Calculated properties

Calculations on ZrNb$_{2}$Te$_{6}$ (C2/m) with LDA (remark: doubtful: it includes the strain energy of another functional's geometry) yield a formation energy of -0.56 eV/atom. Calculations on In$_{2}$Ga$_{2}$AlAs$_{5}$ (I$\bar{4}$m2) with LDA (remark: doubtful: it includes the strain energy of another functional's geometry) yield a formation energy of -0.31 eV/atom. With HSE06, we obtain for CuIn$_{4}$ (P4/nbm) (remark: doubtful: it includes the strain energy of another functional's geometry) a formation energy of 0.00 eV/atom. With HSE06, we obtain for CaBiO$_{3}$ (R3) a formation energy of -1.82 eV/atom. With r²SCAN+D3(BJ)-ATM, we obtain for InGa$_{2}$B$_{2}$P$_{5}$ (R3m) a formation energy of -0.14 eV/atom. Calculations on V$_{2}$AlN (P6$_{3}$/mmc) with PBEsol yield a formation energy of -0.91 eV/atom. Calculations on NbCr$_{2}$W$_{2}$ (Cm) with HSE06 (remark: doubtful: it includes the strain energy of another functional's geometry) yield a formation energy of 0.46 eV/atom. With LDA, we obtain for Ti$_{2}$Al (P$\bar{6}$2m) (remark: doubtful: it includes the strain energy of another functional's geometry) a formation energy of -0.25 eV/atom. With HSE06, we obtain for RuAl$_{8}$ (I4/mmm) (remark: doubtful: it includes the strain energy of another functional's geometry) a formation energy of -0.20 eV/atom. With MS-PBEl, we obtain for Ga$_{3}$Al$_{4}$N$_{7}$ (R$\bar{3}$m) (remark: doubtful: it includes the strain energy of another functional's geometry) a formation energy of -0.65 eV/atom. With PET-OMat-S (machine-learned potential), we obtain for SrAgCrTe$_{3}$ (P2$_{1}$/m) a formation energy of -0.64 eV/atom. Calculations on a sheet of Sn4PtS10 (C2/m) (1 layer) with LDA (remark: doubtful: it includes the strain energy of another functional's geometry) yield a formation energy of -0.52 eV/atom.